First-principles data

monoclinic Ga2O3, C interstitial, charge +1, spin 1/2, about C1 symmetry, nucleus: Ga with 3 O at 1.82 to 1.86 Å and 1 C at 1.89 Å, 1.89 Å from the atom with the most spin by PBEsol on HSE06 geometries (remark: this charge is never the stable one; the isotropic part lacks core polarization) -> ⁶⁹Ga isotropic hyperfine coupling -64.5 MHz, axial hyperfine coupling constant b of ⁶⁹Ga (with A∥ = a + 2b) 12.3 MHz
reaction Ir(CH2CHCHCH2)(Cp)* → Ir(CH2CHCHCH2)* + (Cp)* on Ir(211) precovered with 7.7 CO per nm², 1.82 nm² cell by harmonic transition-state theory on optB88-vdW//rev-vdW-DF2 (remark: the same calculation in rev-vdW-DF2 missed its lab check on clean surfaces' barriers; the barrier may be too high, as the path starts above the reactants' lowest state; DFT didn't follow the whole path; may be too fast, as any rise to the separated fragments isn't counted) -> log10 of the forward rate coefficient in s⁻¹ at 200 °C -8.9, log10 of the forward rate coefficient in s⁻¹ at 300 °C -5.2, log10 of the forward rate coefficient in s⁻¹ at 400 °C -2.6, log10 of the unblocked reaction probability per gas-surface encounter at 300 °C (no blocking by the layer) -0.1
the aqueous cleavage of the Si-O bond of SiH(GeH3)2-OH (a cluster model of SiGe) by H3PO4, 3 further explicit waters, etchant at 1 mol/L, direct path with no adduct by ωB97M-V/C-PCM//B3LYP-D4 (remark: this method missed its lab check) -> Gibbs energy change ΔG for forming the prereaction complex from the separated reactants at 25 °C 19.9 kJ mol⁻¹, Gibbs energy of the transition state relative to the separated reactants (Si-O forming, Si-O breaking and H transfer, 25 °C) 57.5 kJ mol⁻¹, Gibbs free energy of the product complex relative to the separated reactants at 25 °C 12.0 kJ mol⁻¹
W (Im-3m), ordered substitutional alloy with Pb occupying 1/16 of the W sites, neutral W15Pb cell of symmetry Pm-3m, in tension along [100], other stresses relaxed by r2SCAN meta-GGA -> lateral strain normal to both the tensile axis and [010] at 15% elongation -4.9 %, lateral strain normal to both the tensile axis and [010] at 17.5% elongation -5.8 %, lateral strain normal to both the tensile axis and [010] at 18.8% elongation -6.2 %, lateral strain normal to both the tensile axis and [010] at 20% elongation -6.8 %